Computed values

| compound | space group | theory | remark | result |
|---|---|---|---|---|
| monoclinic Al$_{7}$Au$_{4}$Ca$_{3}$ | C2/m, no. 12 | DFT-r2SCAN | - | bulk modulus 86 GPa |
| trigonal Ac$_{2}$PH$_{2}$I | P$\bar{3}$m1, no. 164 | DFT-r2SCAN | - | calculated least direct gap with spin-orbit coupling 2.07 eV |
| tetragonal AgRh$_{2}$Y$_{2}$ | P4/mbm, no. 127 | DFT-r2SCAN | - | absorption of a small sphere in water (400 to 700 nm) 15 μm²/μm³; absorption of a small sphere in water (700 to 1350 nm) 4.3 μm²/μm³ |
| orthorhombic RbSr$_{4}$B$_{3}$O$_{9}$ | Ama2, no. 40 | DFT-r2SCAN | - | electron effective mass 0.49 m_e |
| monoclinic Pt$_{7}$La$_{3}$Si$_{4}$ | C2/m, no. 12 | DFT-r2SCAN | - | states at Fermi level with spin-orbit coupling 0.35 per eV per atom; cohesive energy with spin-orbit coupling 5.77 eV/atom |
| triclinic MoScSr$_{2}$O$_{6}$ | P$\bar{1}$, no. 2 | r2SCAN+U shifted to the HSE06 gap | - | refractive index at long wavelengths 2.22; electronic permittivity 4.93; refractive index at 589 nm 2.31; birefringence at long wavelengths 0.063; birefringence at 589 nm 0.067; onset of direct absorption at 1 per μm 2.79 eV |
| monoclinic IrNiY$_{2}$ | P2$_{1}$/m, no. 11 | DFT-r2SCAN | - | absorption of a small sphere in water (400 to 700 nm) 15 μm²/μm³; absorption of a small sphere in water (700 to 1350 nm) 4.0 μm²/μm³ |
| tetragonal Cu$_{2}$HfMg | P4/mmm, no. 123 | DFT-r2SCAN | metallic, and in good metals electrons carry most of the heat | electronic thermal conductivity by Wiedemann Franz at 300 K 36 W/(m K); bulk over shear modulus 2.05; longitudinal sound speed 4.21 km/s; transverse sound speed 2.29 km/s; mean sound speed 2.55 km/s; Debye temperature 300 K; minimum lattice thermal conductivity 0.76 W/(m K) |